| Formula | Symmetry | Case | Functional | Remark | Result |
|---|---|---|---|---|---|
| interstitial Co in amorphous As2Se3 | - | charge q = +2, E_F − E_VBM = E_g/2, mean of the per-cell minimum-energy sites | DFT (r2SCAN) | not checked against measurements; a learned potential made the glass; the guest binds to a flaw of the glass in some cells | dissolution energy relative to bulk Co 0.76 eV; solution energy relative to an isolated Co atom -3.86 eV |
| cobalt disilicide | Fm-3m | interstitial Re atom | RPBE on r2SCAN geometries | not checked against measurements | dissolution energy of Re, referenced to bulk Re 0.52 eV |
| amorphous TiSi2O6 | - | one He atom, at one cell's lowest site, centred 2.98 Å from the nearest atom of the undisturbed glass, closest contact He to O 2.98 Å | rev-vdW-DF2 on r2SCAN+rVV10 geometries | not checked against measurements; a learned potential made the glass | gas insertion energy E_ins (w.r.t. the free gas, negative for binding) -0.05 eV |
| iridium monosilicide | Pnma | Si-site Os | PBEsol on r2SCAN geometries | not checked against measurements | solution energy of Os relative to bulk Os and bulk Si 4.17 eV |
| vitreous Y2O3 | - | one H2 molecule, most favorable site in one cell, center to nearest glass atom 1.55 Å before insertion, shortest contact after insertion 2.40 Å for H–O | r2SCAN+rVV10 | not checked against measurements; a learned potential made the glass; bonds of the glass change; for the intact gas, which may also react with the glass | gas insertion energy E_ins (w.r.t. the free gas, negative for binding) 0.23 eV; zero-point energy correction to the solution energy 0.16 eV |
| hafnium carbide | Fm-3m | interstitial Pd atom | DFT (r2SCAN) | not checked against measurements; it pushes an atom of C off its site | dissolution energy of Pd, referenced to bulk Pd 7.11 eV |
| Mo3Al | Pm-3n | Mo-site Bi | optB86b-vdW on r2SCAN geometries | not checked against measurements | solution energy of Bi relative to bulk Bi and bulk Mo 3.99 eV |
| Ta4N3 | I4/mmm | Ta-site Pd, vacancy-ordered rock-salt structure, lowest-energy inequivalent site | optB86b-vdW on r2SCAN geometries | not checked against measurements | solution energy of Pd relative to bulk Pd and bulk Ta 1.90 eV |